First-principles data

formula  space group  case  method  remark  result
rhombohedral barium metatitanate  R3m, No. 160  Be-on-Ba substitution (BeBa), in the growth that favours it most, with chemical potentials relative to the elements of -2.07 eV for Be and -3.02 eV for Ba  r²SCAN with HSE06 band edges  not checked against measurements  formation energy with Fermi level at valence band top (charge +2) 0.86 eV; formation energy with Fermi level at valence band top (charge 0) 2.68 eV; formation energy with Fermi level in mid gap 2.68 eV
Ag at the Ru(0001)/TiN(111) coincidence interface with N-terminated TiN  -  substituting on the most open Ru site, one solute atom per 1.01 nm², matched at 16:13 surface cells, rotated by 13.9°, TiN strained by 0.3% and 0.3%  r2SCAN  not checked against measurements; an idealized interface, with no sites tried inside the TiN  segregation energy from a substitutional site in bulk Ru (negative if bound) -0.38 eV
amorphous ternary oxide containing indium and zinc in a mole ratio of 1 to 2  -  Zn atom (bonded to 4 O; 3.97 Å from the defect) at an O vacancy (charge 0; the missing O was bonded to 2 In and 2 Zn; nearest metals Zn at 1.5 Å, Zn at 1.6 Å, In at 2.3 Å, In at 2.6 Å and Zn at 2.9 Å)  HSE06 on r²SCAN geometries  such values missed their lab check; a learned potential made the glass  quadrupole coupling C_Q of ⁶⁷Zn 23.7 MHz
Ga-substituted Pbca ZrO$_2$ (antipolar orthorhombic), Ga/(all cations) = 6.25%, compensating O vacancy site fraction = 1.56%  -  clamped to the polar phase's (111) plane at -1% biaxial strain, in its own lowest orientation, one quasi-random Zr30Ga2O63 cell  LDA  not checked against measurements  shortest edge of the pseudocubic cell 4.959 Å; middle edge of the pseudocubic cell 5.015 Å; longest edge of the pseudocubic cell 5.171 Å
OH-terminated amorphous SiO$_2$ (4.1 OH nm⁻²)  -  gain peak (mostly the antisymmetric Si-O stretch of O bonded to two Si) in the infrared difference spectrum (after less before, reacting groups only, field normal to the surface, 20 cm-1 line width) of the step O-H* + SiH3(NiPr2) → O-SiH3* + HNiPr2, 1.5 nm² cell  r²SCAN+rVV10  such values missed their lab check in r2SCAN+rVV10; one small patch, and a learned potential made the glass; the product may have lower forms  harmonic wavenumber 1121 cm-1
wurtzite aluminium nitride  P6$_3$mc, No. 186  Ti-H pair (Ti$_{Al}$–H$_{i}$), net spin 0 μB at charge +2 and 1 μB at charge +1, in a metastable form at charge +2  r2SCAN  one charge is never the lowest (negative U); the pair isn't bound at some charges; such energies were too low in their lab check  vertical emission energy if radiative (electron capture at charge +2) 1.84 eV; vertical photoionization energy (electron release from charge +1) 3.52 eV; vertical emission energy if radiative (hole capture at charge +1) 1.39 eV; vertical photoionization energy (hole release from charge +2) 3.07 eV
F interstitial in an amorphous In-Zn mixed oxide (In:Zn = 5:1 by moles of metal)  -  at a site where it rests at charge -1 as a fluoride ion, with F bonded to In at 2.16 Å, In at 2.24 Å, In at 2.27 Å, Fermi level at the conduction band minimum, against ½F2  DD-PBE0  a learned potential made the glass; not checked against measurements; one site in one model; includes a lasting rearrangement of the glass  formation energy (charge -1) -3.02 eV
HfS$_2$:Re (space group P-3m1) with Re substituting 4.17% of Hf, [Re_Hf] = 6.2×10²⁰ cm⁻³  -  bulk layered crystal, periodic array of neutral dopants, at the undoped r2SCAN+rVV10 lattice, no spin-orbit coupling  r²SCAN on r²SCAN+rVV10 geometries  not checked against measurements; other states lie between the host-like edges  computed change in the band gap on doping (between the host-like band edges) -0.051 eV
FeCl$_2$ (bulk)  C2/m  etch reaction FeCl2(s) + CH4(g) → FeCl(CH3)(g) + HCl(g)  RPBE//r²SCAN+rVV10  only r2SCAN+rVV10 has a lab check's verdict  overall reaction energy per atom removed 2.62 eV
Si(001)/nitrided SiO$_2$/HfO$_2$ stack  -  model's 2 Hf atoms bonded to five O in the amorphous HfO2 in a stack  PBEsol on HSE06 geometries  atoms' shifts narrowly missed their lab check; one small model of the interface; the frozen core made Hf's shifts 21% too large in test molecules  mean initial-state Hf 4f binding-energy shift (relative to the mean line inside the amorphous HfO2) -0.09 eV; lowest initial-state Hf 4f binding-energy shift (relative to the mean line inside the amorphous HfO2) -0.35 eV; highest initial-state Hf 4f binding-energy shift (relative to the mean line inside the amorphous HfO2) 0.18 eV
InGaZnO4  P2/m  W on In's site next to interstitial O, with its cations ordered, on the In site with 6 O neighbours at a mean 2.19 Å, net spin 1 μB at charge +2 and 0 μB at charge +1, in a metastable form at charge +1  DD-r²SCAN  one charge is never the lowest (negative U); such values missed their lab check  relaxation energy (charge +2, from the geometry of charge +1) 1.47 eV; Huang Rhys factor (charge +2, from the geometry of charge +1) 65; effective phonon energy (charge +2, along the +2/+1 configuration coordinate) 20 meV; relaxation energy (charge +1, from the geometry of charge +2) 1.47 eV; Huang Rhys factor (charge +1, from the geometry of charge +2) 56; effective phonon energy (charge +1, along the +2/+1 configuration coordinate) 23 meV
lone Co adatom on stepped Os(0001) at the B step (triangular microfacet)  -  -  PBEsol  -  energy at the step's foot relative to the terrace -0.538 eV